Simulation summary

Q: What does rev-vdW-DF2 give for SnGeO₂ [P4mm, No. 99]?
A: The E − E(P4/nmm ordering) is 4.205 meV per atom.

Q: What does revTPSS give for Ag₂IBr [Imm2, No. 44] (remark: doubtful: it includes the strain energy of another functional's geometry)?
A: The E − E(P4/nmm ordering) is -0.833 meV per atom.